- interface of Cd$_{0.875}$Mg$_{0.125}$S$_{0.625}$Se$_{0.375}$ with MgSe$_{0.5}$S$_{0.5}$, strained to InP (001): HSE06 + SOC electron barrier from the first layer into the second 1.279 eV, hole barrier from the first layer into the second 0.550 eV, calculated first layer's gap 1.960 eV, calculated second layer's gap 3.788 eV
- interface of GaSb$_{0.875}$As$_{0.125}$ with Al$_{0.0625}$In$_{0.9375}$As, strained to In$_{0.875}$Ga$_{0.125}$As (001): HSE06 + SOC electron barrier from the first layer into the second -0.707 eV, hole barrier from the first layer into the second 0.559 eV, calculated first layer's gap 0.587 eV, calculated second layer's gap 0.440 eV
- interface of Hg$_{0.5625}$Cd$_{0.1875}$Mg$_{0.25}$Se with Hg$_{0.375}$Cd$_{0.4375}$Mg$_{0.1875}$S$_{0.625}$Te$_{0.375}$, strained to GaSb (001): HSE06 + SOC electron barrier from the first layer into the second 0.317 eV, hole barrier from the first layer into the second -0.187 eV, calculated first layer's gap 0.846 eV, calculated second layer's gap 0.975 eV
- interface of Mg$_{0.625}$Cd$_{0.375}$Te with Mg$_{0.375}$Hg$_{0.625}$Te, strained to CdTe (001): HSE06 + SOC electron barrier from the first layer into the second -0.971 eV, hole barrier from the first layer into the second -0.480 eV, calculated first layer's gap 2.219 eV, calculated second layer's gap 0.767 eV